Simulation summary

According to N12-SX, Ga-site Fe (FeGa) in hexagonal YGaO$_3$ (P6$_3$cm) (1 in 6) has a theoretical gap between filled and empty levels of 2.685 eV, a net spin moment of the cell of 5 μB and a largest spin moment on one atom of 4.053 μB.
According to DD-RSH-CAM, Be substituting for Se (site 2 of 2) in epsilon-InSe (P-6m2) (1 in 16) (remark: doubtful: the step to a band edge, which was taken from another method's bands, may not hold here) has a theoretical gap between filled and empty levels of 0.000 eV.
According to DFT (LDA), O-site P (PO) (5-fold site) in BaO$_3$ (Aea2) (16.7% P) has a theoretical gap between filled and empty levels of 0.000 eV.
At the DFT (LDA) level, a neutral H interstitial defect ($\mathrm{H_{i}}$) in BeHg$_3$S$_4$ (Cm) (32-atom cell) shows a theoretical gap between filled and empty levels of 0.000 eV.